revTPSS run on Hf3S2Se8Zr2, isolated sheet finished: IP = 5.82 eV
HISS run on KLi2As (space group R-3m), (11-20) surface, 11.0 Å film finished: IP = 4.03 eV
r2SCAN+rVV10 run on sigma-nickel(II) pyrophosphate(010) surface, 4.9-Å-thick slab (remark: not the ground state) finished: IP = 7.06 eV
HSE06 run on La2NiZnO6 (space group R-3), (11-20) surface, 8.2 Å film finished: IP = 7.03 eV
HISS run on GaAlPSb (space group Cm), (010) surface, 6.1 Å film finished: IP = 5.66 eV
r²SCAN run on AsRuSe(110) surface (space group P2_1/c, no. 14), 8.2-Å-thick slab finished: IP = 5.09 eV
N12-SX run on AsRhTi(110) surface (space group F-43m, no. 216), 4.1-Å-thick slab finished: IP = 4.26 eV
r2SCAN+rVV10 run on double perovskite Ca2FeO6Os(010) surface, 11.0-Å-thick slab (remark: doubtful: the run may have ended in a false, metastable or unconverged electronic or spin state) finished: IP = 4.99 eV
TPSS run on CdPb2S3(100) surface (space group Immm, no. 71), 4.0-Å-thick slab finished: IP = 4.85 eV
r2SCAN+D3(BJ)-ATM run on Cd4HgTe5(100) surface (space group I-4m2, no. 119), 4.6-Å-thick slab finished: IP = 5.51 eV
HISS run on Ba2I2MgS2(100) surface (space group I4/mmm, no. 139), 12.4-Å-thick slab finished: IP = 5.29 eV
r²SCAN run on Be2MgP2(11-20) surface (space group P-3m1, no. 164), 10.9-Å-thick slab finished: IP = 4.90 eV
PBEsol run on HfS2Se2Ti (space group Pm, no. 6), isolated sheet, 2-layer-thick film finished: IP = 5.58 eV
vdW-DF-cx run on K5P2Rb(11-20) surface (space group P3m1, no. 156), 14.1-Å-thick slab finished: IP = 1.21 eV
r²SCAN run on Al2GeMgO6(010) surface (space group C2/c, no. 15), 10.2-Å-thick slab finished: IP = 6.27 eV
HISS run on AcFBrI, neutral I-on-Br antisite in a sheet, 36-atom cell (remark: doubtful) finished: IP = 7.75 eV
PBEsol run on barium pyrovanadate(110) surface (space group C2/m, no. 12), 6.2-Å-thick slab finished: IP = 5.50 eV
r²SCAN run on gadolinium vanadate, (100)-oriented slab, with a thickness of about 7 Å finished: IP = 7.58 eV
SCAN run on RbNaO (space group P4/nmm), (100) surface, 8.1 Å film finished: IP = 2.00 eV
HSE06 run on Cs5AuAs2 (space group R-3m), (11-20) surface, 12.3 Å film finished: IP = 1.99 eV
r2SCAN+rVV10 run on KLiS (space group P4/nmm), (100) surface, 17.1 Å film finished: IP = 4.31 eV
HSE03+SOC run on KRhTe2(10-10) surface (space group P-3m1, no. 164), 14.1-Å-thick slab finished: IP = 3.95 eV
HSE06 run on Cd5S3Te2(11-20) surface (space group R3m, no. 160), 6.4-Å-thick slab finished: IP = 6.03 eV
TASK run on HSSc(11-20) surface (space group P-6m2, no. 187), 3.5-Å-thick slab finished: IP = 6.52 eV